DFT results

amorphous HfO2 surface bearing 6.7 OH groups per nm², reaction O-H* + Y(MeCp)3 → O-Y(MeCp)2* + MeCpH (Y(MeCp)3 = tris(methylcyclopentadienyl)yttrium) at a full inhibitor layer of butanethiol (bound by BuSH + OH* → C4H9S* + H2O; 3.3 per nm²), less one molecule per cell,, A = 1.19 nm² per cell by HSE06-D3(BJ)//r2SCAN+rVV10 (remark: not checked against measurements; one patch of a glass that a learned potential made) => reaction energy (from the separated reactants to the adsorbed products) -1.24 eV